Calculated properties

The (001) surface of NaH in Fm-3m (9.6 Å film) was studied in r²SCAN+D3(BJ), where its ionization potential equals 4.4 eV.
Ni₂CoNaO₆(100) surface in C2/m (thickness t = 9.3 Å) was studied in LDA+U, where its ionization potential equals 6.9 eV.
A freestanding sheet of Bi₂Te₃ (dibismuth tritelluride) in R3m (1L nanosheet) was studied in rVV10, where its ionization potential equals 5.5 eV. In experiments on Bi2Te3 (R-3m), the ionisation energy is 5.3 eV (photoemission threshold).
A freestanding sheet of Sb₂SSeI₂ in Pm (thickness of 3 layers) was studied in PBEsol+D3(BJ) (remark: doubtful), where its ionization potential equals 5.4 eV.
Within DFT (LDA), the (101) surface of Zr2BiO2 in I4/mmm (7.1 Å film) is found to have an ionization potential of 3.0 eV.
HgFr₂F₂Cl₂(001) surface in I4/mmm (thickness t = 8.0 Å) was studied in DFT (PBEsol), where its ionization potential equals 5.5 eV.
Within DFT (PBEsol), IrKS₂(112̄0) surface in P3̄m1 (thickness t = 7.3 Å) is found to have an ionization potential of 3.6 eV.
Within DFT (PBEsol), a freestanding sheet of ordered Hf₀.₂₅Zr₀.₇₅S₂ is found to have an ionization potential of 6.3 eV.
Cd₂P₃I(010) surface in C2/c (thickness t = 9.3 Å) was studied in DFT (PBEsol), where its ionization potential equals 4.5 eV.
ordered Sn₀.₅Ge₀.₅O₂(100) surface in Pmmm (thickness t = 7.6 Å) was studied in PBEsol+D3(BJ), where its ionization potential equals 6.5 eV.
Ag₂BaTe₂(010) surface in Pnma (thickness t = 4.6 Å) was studied in hybrid DFT (HSE06), where its ionization potential equals 5.0 eV.
Within DFT (r2SCAN), InCuO₃(112̄0) surface in R3m (thickness t = 8.5 Å) (remark: doubtful: the cells may differ in a second way, such as a distortion that only some of them made, so their differences needn't come from the stated change) is found to have an ionization potential of 6.0 eV.
Zn₂Cs₂STe₂(010) surface in C2/m (thickness t = 11.0 Å) was studied in DFT (r2SCAN), where its ionization potential equals 4.6 eV.
SnPb₄SSe₄(112̄0) surface in R3m (thickness t = 6.4 Å) was studied in revTPSS, where its ionization potential equals 4.5 eV.
A freestanding sheet of GaInSSe in P3m1 (thickness of 2 layers) was studied in HISS (remark: doubtful), where its ionization potential equals 6.6 eV.
AgBaSbSe₃(010) surface in P2₁/m (thickness t = 12.7 Å) was studied in optPBE-vdW, where its ionization potential equals 4.8 eV.
Within DFT (PBEsol), the (010) surface of GaAl4As2Sb3 in Cm (6.3 Å film) is found to have an ionization potential of 5.0 eV.
A (010)-oriented film of ordered Mg₀.₂Cd₀.₈Se (~9 Å slab cut parallel to {110} of the cubic parent structure, with Te occupying the outermost Se sites) was studied in HISS, where its ionization potential equals 6.1 eV.
Within r²SCAN+D3(BJ), a sheet of Pd2S3 in Pmmn (1 layer) is found to have an ionization potential of 5.1 eV.
Within DFT (LDA), a sheet of NaH2I in P21/m (2 layers) is found to have an ionization potential of 6.1 eV.
SnAu₂SrSe₄(010) surface in I222 (thickness t = 11.8 Å) was studied in DFT (r2SCAN), where its ionization potential equals 5.6 eV.
Within hybrid DFT (HSE06), AuLaS₂(010) surface in C2/m (thickness t = 6.9 Å) is found to have an ionization potential of 5.3 eV.
Within DFT (PBEsol), RhMgRbCl₆(112̄0) surface in P312 (thickness t = 12.5 Å) is found to have an ionization potential of 6.5 eV.
Within DFT (PBEsol), ordered Sn₀.₂₅Si₀.₂₅Ge₀.₅(101̄0) surface in P3̄m1 (3.6 Å slab, dangling bonds saturated with H) is found to have an ionization potential of 4.8 eV.